r2SCAN run on Cu3CoTi4 (I4mm), neutral Ti on the Cu site (next to 4 Co, 4 Cu and 6 Ti), supercell size: 32 atoms finished: mean outward NN displacement Δr around the defect = 0.037 Å, maximum host-atom displacement = 0.085 Å
r2SCAN run on CaCuBN (P4/nmm), neutral Cu vacancy, 32-atom cell finished: mean outward NN displacement Δr around the defect = 0.057 Å, maximum host-atom displacement = 0.176 Å
r2SCAN run on Ga6AlAs7 (R3), neutral Ga vacancy (site 1 of 2), 42-atom cell finished: mean outward NN displacement Δr around the defect = -0.217 Å, maximum host-atom displacement = 0.223 Å
r2SCAN run on Al9CuNiPt4 (Cm), neutral Pt vacancy (site 1 of 4), supercell size: 45 atoms finished: mean outward NN displacement Δr around the defect = -0.252 Å, maximum host-atom displacement = 0.636 Å